Computed values

* Ti3Rh (Cmcm): r2SCAN+SOC E_f -0.5 eV/atom
* RuMoWV (F4̄3m, No. 216): HSE06 hybrid DFT (remark: doubtful: it includes the strain energy of another functional's geometry) E_f -0.1 eV/atom
* Rh₃Pt (Cmmm, No. 65): OFR2 E_f 0.0 eV/atom
* Zn₃BeS₄ (I4̄2m, No. 121): HSE06 hybrid DFT E_f -1.0 eV/atom